BN (F-43m), interstitial Cu, charge -1 | HSE06 (remark: from a small supercell, whose images affect the defect strongly) | shortest Cu–B interatomic distance 1.72 Å | k$_{stretch}$(Cu–B) for the nearest B 23.8 eV/Å² | shortest Cu–N interatomic distance 1.76 Å | k$_{stretch}$(Cu–N) for the nearest N 25.3 eV/Å² | d(Cu–N) for the 2nd–3rd nearest N atoms 1.81 Å | Cu–N stretching force constant for the 2nd to 3rd nearest N atoms 17.8 eV/Å²